Computed values

the reactant complex of the gas-phase ligand exchange Cu(acac)2 + Al(CH3)3 → Cu(acac)(CH3) + Al(acac)(CH3)2, doublet; acac: acetylacetonate by PBE0-D3(BJ)//ωB97X-D3(BJ) (remark: not checked against measurements) => enthalpy relative to the separated reactants at 298 K -88.6 kJ mol⁻¹
initial complex formed between Hf(NH2)F3 and NH3 in the gas phase before protolytic cleavage to Hf(NH2)2F2 and HF, calculated as a singlet by PW6B95-D3(BJ)//ωB97X-D3(BJ) (remark: not checked against measurements) => enthalpy relative to the separated reactants at 298 K -84.4 kJ mol⁻¹
the product complex of the gas-phase protolysis Rh(Me-amd)(CO)2 + CH3SH → Rh(CH3S)(CO)2 + HMe-amd, singlet; HMe-amd: N,N'-dimethylacetamidine, Me-amd: N,N'-dimethylacetamidinate by r2SCAN-D4//ωB97X-D3(BJ) (remark: not checked against measurements) => enthalpy relative to the separated reactants at 298 K -102.8 kJ mol⁻¹
the reactant complex of the gas-phase insertion TaCl5 + SiHCl → Ta(SiHCl2)Cl4, singlet by PBE0-D3(BJ)//ωB97X-D3(BJ) (remark: not checked against measurements) => enthalpy relative to the separated reactants at 298 K -107.6 kJ mol⁻¹